DFT results

Si(100)-(2×1), with one NH2 and one H on each dimer, and every NH2 on the same side of the row, surface Si atom (bonded to H and 2 Si, and to C of the adsorbate; 1.6 Å below the adsorbate-free surface's top heavy atom) beside reacted acetic acid (inserted into a surface Si-Si bond), coverage 0.85 per nm²
functional: HSE06 ΔSCF on r2SCAN+rVV10 geometries
remark: other products may be lower
Si 2p3/2 BE (vs. E_vac of the adsorbate-free surface, one-point calibration to experiment): 103.88 eV
binding energy offset of the silicon 2p3/2 photoemission peak from the substrate's own peak: 0.52 eV